When the reaction Y-O-H* + AlMe3 → Y-O-AlMe2* + CH4 (next cycle's ligand exchange; following O-H* + YCp3 → O-Y(C5H5)2* + CpH and then O-Y(C5H5)2* + H2O → O-Y(C5H5)(OH)* + CpH and then O-Y(C5H5)(OH)* + H2O → O-Y(OH)2* + CpH; the grafted Y is bonded to three O and one OH of the surface) on α-cristobalite SiO2(101) with a single-silanol density of 4.9 nm⁻² (cell area 1.63 nm²) is calculated with HSE06-D3(BJ)//r2SCAN+rVV10 (remark: a surface group had already gained or lost an atom, unlike in the equation; the starting fragment isn't quite the equation's), the computed initial band gap Eg of the thin slab with its surface states is 6.60 eV, the vacuum-referenced highest occupied level of the unreacted slab is -7.75 eV, the energy of the slab's lowest unoccupied state relative to the vacuum level before reaction is -1.15 eV, the computed gap between the highest occupied and lowest unoccupied levels of the thin slab at the transition state (surface states included) is 5.67 eV, the computed band gap of the thin slab after the reaction step (surface states included, any gas-phase product removed) is 4.81 eV and the highest occupied level of the slab relative to the vacuum level after the reaction and removal of any gaseous product is -6.35 eV.